Calculated properties

| crystal | space group | case | method | remark | result |
|---|---|---|---|---|---|
| bixbyite In₂O₃ | - | complex formed by a hafnium-for-indium substitution and a nitrogen-for-oxygen substitution, lowest formation energy configuration for each q | HSE06 hybrid DFT | the pair may not be bound; the supercell may bias an open shell's anisotropy; a charge isn't stable at this strain; not checked against measurements | transition level above the valence band top at -2% biaxial strain in the (001) plane in the most favourable orientation (+1/0) 1.433 eV; transition level above the valence band top at +2% biaxial strain in the (001) plane in the most favourable orientation (+1/0) 1.486 eV; transition level above the valence band top at -1% strain under uniaxial stress along [110] in the most favourable orientation (+1/0) 1.448 eV |
| GaAlAs₂ (P-4m2) with a substitutional Se concentration of 3.4×10²⁰/cm³ (1.56% of As lattice sites) | - | ordered alloy phase, periodic dopants in the neutral charge state, lattice vectors of the r2SCAN-relaxed undoped host | r2SCAN meta-GGA | the same calculation in HSE06 missed its lab check | change from spin-orbit coupling in the optical effective mass (undoped host with as many electrons in rigid bands) 0.0 % |
| 4H-SiC | - | complex formed by a nitrogen-for-carbon substitution and a titanium-for-silicon substitution, 4H polytype, charge 0, spin 1/2, on the hexagonal site of C and the quasi-cubic site of Si, about Cs symmetry, nucleus: Si with 4 C at 1.85 to 1.91 Å, 3.22 Å from the atom with the most spin, mean of 2 alike | HSE06 hybrid DFT | the isotropic part lacks core polarization | isotropic ²⁹Si hyperfine coupling a -11.4 MHz; axial ²⁹Si hyperfine coupling b (A∥ = a + 2b) -0.63 MHz |
| nonstoichiometric perovskite BaZrO₃ missing 1 Zr and 2 O per 8-formula-unit supercell | - | configuration: lowest-energy found, stress: none, space group: Pm | DD-PBE0 on r2SCAN+rVV10 geometries | not checked against measurements | calculated band gap 4.6 eV |
| NH-terminated TiN(111) (1 ML of NH on the sites of the next N layer) | - | surface Ti atom (bonded to 3 N, and to F of the adsorbate; 0.7 Å above the adsorbate-free surface's top heavy atom) beside adsorbed atomic F, surface coverage 1.08 nm⁻² | r2SCAN ΔSCF on r2SCAN+rVV10 geometries | its lab check passed, but had no case like this; an idealized termination; its calibration, in a metal, may not carry over; a bond of the surface opens | core-level Ti 2p3/2 binding energy (from the Fermi level, calibrated to one measured line) 455.86 eV |
| non-crystalline InGaZnO₄ | - | O atom (neighbours Zn at 1.98 Å (which has 5 O), Zn at 1.99 Å (5 O), In at 2.09 Å (6 O), In at 2.40 Å (5 O); 2.6 Å from the defect) at an O vacancy holding one H (charge -1; as H on metal; the missing O was bonded to 1 In and 2 Ga; nearest metals Ga at 1.7 Å, Ga at 1.8 Å, In at 2.4 Å, Zn at 2.8 Å and Zn at 3.2 Å) | LAK ΔSCF on r2SCAN geometries | not checked against measurements; a learned potential made the glass; metals trap two of the electrons, and in HSE06 such forms are almost never as stable as charge +1; without the cell's charged background, about 0.2 eV higher per unit of positive charge | core-level O 1s binding-energy shift (relative to its element's mean in the defect-free film) -0.55 eV |
| tetragonal SrTiO₃ | - | platinum-for-titanium substitution, net magnetization 0 μB (q = 0), 1 μB (q = -1) | HISS | depends on the cell's size; may include a distortion of the host itself; such barriers missed their lab check, and real ones can be far lower | classical capture barrier from the configuration-coordinate curves (electron capture at charge 0) 0.25 eV; classical capture barrier from the configuration-coordinate curves (hole capture at charge -1) 0.85 eV |
| decomposition of SiH₃Cl* into SiH₂Cl* and H* over Si-terminated C54 TiSi₂(111) with CH₃CH(CH₃)O preadsorbed at 4.4 × 10¹⁴ cm⁻² | - | supercell area of 1.36 nm² | harmonic transition-state theory on optB88-vdW//rev-vdW-DF2 | the same calculation in rev-vdW-DF2 missed its lab check on clean surfaces' barriers; the layer has a lower arrangement that the search missed; the surface itself rearranges; counts from the reactant's rearranged layer; the top may be too high, as its layer is in a higher form than the reactant's; the search may have missed a lower arrangement of the layer; any barrier to entering the layer is left out | log10 of the reaction probability per collision from the gas (300 °C, if the layer doesn't block it) -6.8 |
| intermediate local minimum on the potential energy surface for the gas-phase addition CrO₂Cl₂ + NH₃ → Cr(NH₂O)(OH)Cl₂ | - | singlet, whose only reacting bonds are the old H-N and the new N-O | PBE0-D3(BJ)//ωB97X-D3(BJ) | not checked against measurements; spin-contaminated | enthalpy at 298 K relative to the separated reactants 11.7 kJ/mol |
| Mn substituting for Ni at the Σ5 (210)[001] symmetric tilt grain boundary in CsCl-type NiAl | - | substituting on the most open Ni site, one solute atom per 0.73 nm² | r2SCAN meta-GGA | not checked against measurements | segregation energy from a substitutional site in bulk NiAl (negative if bound) -0.15 eV |
| oxidative attack of H₂O₂ on the Si–Sn bond of the SiF₃–SnH₃ cluster model of SiGeSn in water | - | microsolvated by 3 additional H2O, c(etchant) = 1 mol/L, oxidation in multiple steps | r2SCAN-D4/SMD//B3LYP-D4 | this method missed its lab check | Gibbs energy of the first intermediate relative to the separated reactants (adduct, 25 °C) 12.2 kJ/mol; Gibbs energy of the second transition state relative to the separated reactants (Si-O forms, 25 °C) 41.2 kJ/mol; Gibbs energy of the second intermediate relative to the separated reactants (adduct, 25 °C) 35.4 kJ/mol; Gibbs energy of the third transition state relative to the separated reactants (Sn-O forms, Si-Sn breaks, O-O breaks and H transfer, 25 °C) 26.2 kJ/mol |
| amorphous indium gallium zinc oxide with an atomic ratio of In:Ga:Zn = 1:2:1 | - | O atom (bonded to 3 Ga; 2.45 Å from the defect) at an O vacancy (charge +2; the missing O was bonded to 1 In and 3 Ga; nearest metals In at 2.0 Å, Ga at 2.3 Å, Ga at 2.3 Å, Ga at 2.6 Å and Ga at 3.4 Å) | HSE06 on r2SCAN geometries | such values missed their lab check; a learned potential made the glass; includes a lasting rearrangement of the glass | quadrupole coupling C_Q of ¹⁷O 5.85 MHz |
| TaP | #109 | isolated 0.57 nm thick (001) slab, asymmetric slab of 4 atomic layers, ordered Cl adlayer (9 atoms/nm²) on the Ta-terminated top surface, 300 K, transport along the lower-conductivity in-plane <100> direction | r2SCAN meta-GGA | not checked against measurements | ballistic conductance per width (Fermi level shifted by -0.2 eV) 3.76 G₀/nm; ballistic conductance per width (Fermi level shifted by -0.1 eV) 3.12 G₀/nm; ballistic conductance per width (Fermi level shifted by +0.1 eV) 2.59 G₀/nm; ballistic conductance per width (Fermi level shifted by +0.2 eV) 2.45 G₀/nm |
| clean W(110) surface | - | C atom (in C8H21N2Si; bonded to 3 H and C, and to W of the surface) of reacted SiH2(NEt2)2 (split into C8H21N2Si (on W) and H (on W)), surface coverage 0.67 nm⁻² | r2SCAN+rVV10 | other products may be lower | shortest bond length C-H 1.09 Å; longest bond length C-H 1.14 Å; bond length C-C 1.53 Å; bond length C-W (to the surface) 2.58 Å; height above the adsorbate-free surface's top heavy atom 2.6 Å |
| an O vacancy in amorphous Sn-Zn oxide (Sn:Zn = 1:2) | - | mean over sites | HSE06 hybrid DFT | a learned potential made the glass; not checked against measurements; the RPA puts such levels lower in energy; some of its traps are shallow in r2SCAN, and may ionise in a larger cell | transition level below conduction band (+2/0) 0.01 eV; transition level below conduction band (+2/0, after any downhill hop at each charge) -0.08 eV; transition level below conduction band (+2/0, with both charges kept at one site) 0.18 eV |
| HCOOH adsorbed on Mo(321) precovered with 3.0 (CH3)3CN per nm² | - | 1.67 nm² cell | rev-vdW-DF2 | the layer rearranges into a lower form than its reference; the search may have missed a lower arrangement of the layer | net Bader charge on the adsorbate -1.07 e; work function change on adsorption -0.08 eV; highest harmonic wavenumber of the adsorbate 3440 cm-1 |
| interstitial F beneath the Ni-terminated (100) surface of δ-Ni₂Si | - | axes b < a < c, 1.9 F atoms/nm², most stable site 2.15 to 4.3 Å deep | rev-vdW-DF2 | this method missed its lab check on pure metals; the clean slab may be magnetic; metastable, as a structure with a displaced host atom lies lower | absorption energy (F taken from gaseous HF minus ½ H2, negative if exothermic) 3.30 eV |
| gas-phase dissociation AcOtBu → CH3C(O)OC(CH3)2 + CH3 | - | parent molecule: tert-butyl acetate | CCSD(T)//ωB97X-D3(BJ) | not checked against measurements | bond dissociation energy at 0 K 3.77 eV |
| initially clean Ge(100)-p(2×2) with buckled dimers after adsorption of 4.7 I atoms per nm² | - | removal of one surface atom as GeI(g), 1.28 nm² supercell | rev-vdW-DF2//r2SCAN+rVV10 | not checked against measurements; an upper bound | removal energy (at the easiest site found, with any ligands taken from the surface) 3.59 eV |
| the gas-phase dissociative electron attachment e⁻ + GaCpCl2 → GaCpCl + Cl⁻ | - | - | CCSD(T)//ωB97X-D3(BJ) | not checked against measurements | thermochemical threshold energy at 0 K 0.63 eV |
| amorphous indium gallium zinc oxide with an atomic ratio of In:Ga:Zn = 2:3:1 | - | In atom (bonded to 5 O at 2.09 to 2.29 Å), pristine structure from quench run 7 | HSE06 on r2SCAN geometries | such values missed their lab check, which had only other elements; a learned potential made the glass | quadrupole coupling C_Q of ¹¹⁵In -136 MHz |
| cubic Y₂O₃ | - | nitrogen-for-oxygen substitution, M_tot = 1 μ_B at q = +4, M_tot = 2 μ_B at q = +3, metastable state at q = +3 | DD-r2SCAN | it has rearranged away from the named sites; one charge is never the lowest (negative U); such barriers missed their lab check, and real ones can be far lower | Marcus capture barrier (electron capture at charge +4) 1.11 eV |
| reaction SiH2Cl2* → SiH2Cl* + Cl* on Si-terminated PtSi(011) (axes b < a < c) precovered with 3.8 CH3 per nm² | - | supercell area of 1.58 nm² | r2SCAN+rVV10//rev-vdW-DF2 | the same calculation in rev-vdW-DF2 missed its lab check on clean surfaces' barriers | activation barrier from the adsorbed reactant 0.42 eV; reverse activation barrier from the separately adsorbed products 2.06 eV; energy of the transition state relative to the gas-phase reactant -0.04 eV; energy of the transition state less that on the clean surface, both relative to the gas -0.05 eV |
| WSi2 | I4/mmm | S migration by the interstitial mechanism, at the highest saddle for diffusion in three dimensions, S next to 4 Si and 2 W | r2SCAN meta-GGA | - | Bader charge of S -1.94 e; Bader volume of S 16.1 Å³ |
| amorphous In-Ga oxide (In:Ga = 2:1) | - | O atom (neighbours Ga at 2.02 Å (which has 5 O), Ga at 2.02 Å (5 O), In at 2.11 Å (5 O), In at 2.36 Å (6 O); 3.03 Å from the defect) at an O vacancy (charge 0; the missing O was bonded to 2 In and 2 Ga; nearest metals In at 1.8 Å, Ga at 1.8 Å, In at 2.1 Å, Ga at 2.3 Å and Ga at 3.7 Å) | LAK on r2SCAN geometries | such values missed their lab check; a learned potential made the glass | quadrupole coupling C_Q of ¹⁷O -2.11 MHz; field-gradient asymmetry η 0.56 |
| 2H-AlN | - | complex formed by a beryllium-for-aluminum substitution and a titanium-for-aluminum substitution, lowest formation energy configuration for each q | r2SCAN meta-GGA | not checked against measurements | transition level above valence band (0/-1) 3.72 eV; pressure coefficient of the transition level's height above the valence band (0/-1) 13 meV/GPa; pressure coefficient of the transition level's depth below the conduction band (0/-1) 29 meV/GPa |
| CH₃F adsorbate on the Si-terminated (021) surface of ZrSi₂ (axis setting c < a < b) | - | - | r2SCAN+rVV10//rev-vdW-DF2 | the same calculation in rev-vdW-DF2 missed its lab check | adsorption energy (negative if bound) -0.37 eV; formation energy (against CH4(g), HF(g) and H2(g)) 0.83 eV |
| GaN:In (P6₃mc) with [In] = 6.1×10²⁰ cm⁻³ (1.39% of Ga sites) | - | periodic dopants in charge state q = 0, undoped lattice parameters from r2SCAN, w/o SOC | LAK on r2SCAN geometries | not checked against measurements | shift of the valence band edge on doping (aligned at the host's cores) 0.005 eV; spectral weight kept by the valence band edge 99 %; share of the valence band edge on In 0.6 %; shift of the conduction band edge on doping (aligned at the host's cores) -0.018 eV; spectral weight kept by the conduction band edge 100 %; share of the conduction band edge on In 1.4 % |
| otherwise clean Si(001)-2x1 strained in plane by +3.0% | - | reaction SiH2Cl* → SiH2* + Cl* (decomposition of an adsorbed fragment; the group's Cl moves to a surface Si atom that is three or more bonds from its site, and its Si atom bonds to a surface Si atom that is two bonds from its site) at the two atoms of one dimer (Si-SiH2Cl and Si-Cl), 2.51 nm² supercell | RPBE//r2SCAN+rVV10 | r2SCAN+rVV10 missed its lab check on barriers; a bare dimer is flat rather than buckled in some state; on this stretched face a flat dimer may be lower; the path was followed in a higher electronic state; the reference surface relaxed to a lower form | activation barrier 0.87 eV |
| Ru₂Al₃ | #139 | lanthanum diffusion via vacancies, replacing aluminum, with an aluminum-site vacancy as its partner | optB86b-vdW on r2SCAN geometries | the same calculation in r2SCAN missed its lab check | activation energy of diffusion at a fixed vacancy concentration 0.95 eV |
| (001)-stacked superlattice of perovskite-structured SrTiO₃ and SrHfO₃ | - | 2/2 superlattice, fully relaxed, space group Pmc2₁, pseudocubic axes with a ≤ b | DFT-LDA | not checked against measurements | lattice constant a 3.962 Å; lattice constant b 3.962 Å; lattice constant c 3.937 Å; volume per formula unit 61.78 Å³; mean bond angle at the anions that join octahedra 160.8 degrees; largest deviation of a cell angle from 90° 0.1 degrees |
| HfO2 | Pca21 | Ta on Hf's site, charge 0, spin 1/2, about C1 symmetry, nucleus: O with 3 Hf at 2.03 to 2.14 Å, 3.47 Å from the atom with the most spin | DD-PBE0 on HSE06 geometries | the electron may be partly the host's own | isotropic ¹⁷O hyperfine coupling a -6.28 MHz; axial ¹⁷O hyperfine coupling b (A∥ = a + 2b) -0.97 MHz; quadrupole coupling eQVzz/h of ¹⁷O 1.78 MHz; net spin on the atom (in its Voronoi cell) 0.010 electrons |